Task: estimate the DFT-r2SCAN result for BaSrMgMoO6 [F-43m].
Answer: maximum zone-centre vibrational frequency of the computational cell 808.2 cm^-1

Q: What does r²SCAN+D3(BJ) give for orthorhombic Al2Ga3N3O3 [Pmm2, no. 25]?
A: The maximum zone-centre vibrational frequency of the computational cell is 883.8 cm^-1 and the ΔE_mix vs. Pmm2 Al5N3O3 and Pmm2 Ga5N3O3 is 24.52 meV per atom.

Q: What does PET-OMat-S (machine-learned potential) give for LaAu2Si2 [Fmmm]?
A: The maximum zone-centre vibrational frequency of the computational cell is 396.1 cm^-1.

Q: What does DFT-PBEsol give for monoclinic Mg3ZnSe2Te2 [C2, no. 5]?
A: The maximum zone-centre vibrational frequency of the computational cell is 291.4 cm^-1, the ΔE_mix vs. I-42d Zn2SeTe and I-42d Mg2SeTe is 9.906 meV per atom and the harmonic mean of the directional hole effective masses is 0.430 m_0.

Q: What does rVV10 give for trigonal SiSe2 [P-3m1, no. 164]?
A: The maximum zone-centre vibrational frequency of the computational cell is 435.6 cm^-1.

Q: What does DFT-r2SCAN give for cubic YbAgSb [F-43m, no. 216]?
A: The maximum zone-centre vibrational frequency of the computational cell is 143.0 cm^-1.

Task: estimate the DFT-PBEsol result for hexagonal SrAg3Al2 [P6/mmm, no. 191].
Answer: maximum zone-centre vibrational frequency of the computational cell 294.1 cm^-1

Q: What does DFT-PBEsol give for cubic CsAt [Pm-3m, no. 221]?
A: The maximum zone-centre vibrational frequency of the computational cell is 58.24 cm^-1.

Q: What does SevenNet-0 (machine-learned potential) give for tetragonal LaYNb2O8 [I-4, no. 82]?
A: The maximum zone-centre vibrational frequency of the computational cell is 768.8 cm^-1.

Q: What does HSE06+D3 give for monoclinic Li2YScI8 [C2/m, no. 12]?
A: The maximum zone-centre vibrational frequency of the computational cell is 273.2 cm^-1 and the ΔE_mix vs. P2/m LiYI4 and P2/m LiScI4 is 1.578 meV per atom.

Q: What does DFT-r2SCAN give for monoclinic Tl2HfZrS4Cl2 [Pm, no. 6]?
A: The maximum zone-centre vibrational frequency of the computational cell is 332.7 cm^-1 and the ΔE_mix vs. P21/m TlHfS2Cl and P21/m TlZrS2Cl is 0.261 meV per atom.

Task: estimate the MACE-MPA-0 (machine-learned potential) result for CuPdNi2 [P2/m].
Answer: maximum zone-centre vibrational frequency of the computational cell 279.6 cm^-1 and ΔE_mix vs. R-3m PdNi and R-3m CuNi -2.351 meV per atom

Task: estimate the SevenNet-l3i5 (machine-learned potential) result for orthorhombic RbZnI3 [Cmc21, no. 36].
Answer: maximum zone-centre vibrational frequency of the computational cell 183.3 cm^-1

Task: estimate the PET-OMat-S (machine-learned potential) result for orthorhombic TaCo2B2 [Fmmm, no. 69].
Answer: maximum zone-centre vibrational frequency of the computational cell 657.2 cm^-1

Task: estimate the HSE06+D3 result for trigonal Na2H6PtO6 [P-3, no. 147].
Answer: maximum zone-centre vibrational frequency of the computational cell 3653 cm^-1

Q: What does rVV10 give for GeBr2 [P-3m1]?
A: The maximum zone-centre vibrational frequency of the computational cell is 183.0 cm^-1.

Task: estimate the DFT-r2SCAN result for monoclinic Cs2WO2S2 [C2/c, no. 15].
Answer: maximum zone-centre vibrational frequency of the computational cell 902.8 cm^-1

Q: What does DFT-HSE06 give for tetragonal LaCuTe2 [P-421m, no. 113]?
A: The maximum zone-centre vibrational frequency of the computational cell is 153.4 cm^-1.

Task: estimate the DFT-PBEsol result for Sr2Pd2SbAs [C2/m].
Answer: maximum zone-centre vibrational frequency of the computational cell 234.1 cm^-1 and ΔE_mix vs. P63/mmc SrPdSb and P63/mmc SrPdAs 5.860 meV per atom

Q: What does DFT-r2SCAN give for Ga2TaNbO8 [Cm]?
A: The maximum zone-centre vibrational frequency of the computational cell is 934.4 cm^-1 and the ΔE_mix vs. C2/m GaNbO4 and C2/m GaTaO4 is 0.165 meV per atom.

Task: estimate the DFT-r2SCAN result for hexagonal LuSeH [P-6m2, no. 187].
Answer: maximum zone-centre vibrational frequency of the computational cell 1106 cm^-1

Q: What does PET-MAD-S 1.6 (machine-learned potential) give for monoclinic Al3AsTe2 [C2/m, no. 12]?
A: The maximum zone-centre vibrational frequency of the computational cell is 320.7 cm^-1.

Task: estimate the SevenNet-l3i5 (machine-learned potential) result for monoclinic Sc3Bi2S [C2/m, no. 12].
Answer: maximum zone-centre vibrational frequency of the computational cell 358.1 cm^-1

Q: What does DFT (LDA) give for orthorhombic ordered SnS0.75Se0.25 [Pmmm, no. 47]?
A: The maximum zone-centre vibrational frequency of the computational cell is 212.7 cm^-1.

Q: What does DFT-r2SCAN give for RbKPo [I-4m2]?
A: The maximum zone-centre vibrational frequency of the computational cell is 109.3 cm^-1 and the ΔE_mix vs. Fm-3m K2Po and Fm-3m Rb2Po is 7.256 meV per atom.

Q: What does DFT-r2SCAN give for trigonal CsKPtC2 [P3m1, no. 156]?
A: The maximum zone-centre vibrational frequency of the computational cell is 1842 cm^-1.

Task: estimate the DFT-PBEsol result for orthorhombic Bi2O2S [Pnnm, no. 58] (external pressure of 4 GPa).
Answer: maximum zone-centre vibrational frequency of the computational cell 536.5 cm^-1

Q: What does r²SCAN+D3(BJ)-ATM give for tetragonal Rb2NbSeBr5 [I4mm, no. 107]?
A: The maximum zone-centre vibrational frequency of the computational cell is 345.1 cm^-1.

Task: estimate the rVV10 result for BiSbTe2Br2 [Pm].
Answer: maximum zone-centre vibrational frequency of the computational cell 163.7 cm^-1 and ΔE_mix vs. P21/m SbTeBr and P21/m BiTeBr -0.152 meV per atom

Q: What does BEEF-vdW give for Bi2O2Se [I4/mmm]?
A: The maximum zone-centre vibrational frequency of the computational cell is 476.4 cm^-1.

Q: What does PET-OMat-S (machine-learned potential) give for tetragonal V3Cu2 [I4/mmm, no. 139]?
A: The maximum zone-centre vibrational frequency of the computational cell is 301.4 cm^-1.

Task: estimate the PBEsol+D3 result for tetragonal ordered BaI0.5Br1.5 [P-4m2, no. 115].
Answer: maximum zone-centre vibrational frequency of the computational cell 114.3 cm^-1 and ΔE_mix vs. Fm-3m BaI2 and Fm-3m BaBr2 18.88 meV per atom